Calculated properties

| formula | symmetry | system | method | remark | initial-state contribution to the Cu 2p core-level shift relative to the perfect crystal [eV] |
|---|---|---|---|---|---|
| dicopper oxide | No. 224 | zinc on the copper site, charge -1, atom: Cu with 2 O at 1.89 Å and 1 Zn at 2.48 Å, 2.5 Å from the defect | r2SCAN ΔSCF | such values missed their lab check, which had only other elements | -0.57 |